Computed values

beta-Si3N4 (P63/m), P atom occupying a Si lattice site (P_{Si}), charge +1 by HSE06 -> radial distance R of the 4 nearest N atoms from P 1.65 angstrom, longitudinal force constant Φ_L(P–N) for the 4 N atoms nearest to P 18.3 eV/Å²
w-InN, P atom occupying an In lattice site (P_{In}), charge +2 by PBEsol -> nearest-neighbor P–N distance 1.72 angstrom, P–N distance (2nd to 4th nearest N atoms) 1.72 angstrom